{"compound": "cubic BeS2", "space_group": "No. 205", "system": "wavelength: 589", "method": "HSE06", "refractive index at 589 nm on HSE06's bands": 2.88, "birefringence at 589 nm on HSE06's bands": 0.000}